Simulation summary

r²SCAN+rVV10 with HSE06 band edges predicts that lithium replacing bismuth in rhombohedral Bi2Te3 (remark: a further charge may be stable; this method missed its lab check) has a maximum stable charge state of 0.00 e and a lowest stable charge state q of -2 e.
DD-RSH-CAM predicts that strontium replacing magnesium in Zn7MgSe8 (F-43m) (an ordered alloy) (remark: a charge may not be stable; a further charge may be stable) has a maximum stable charge state of 2 e and a lowest stable charge state q of 0.00 e.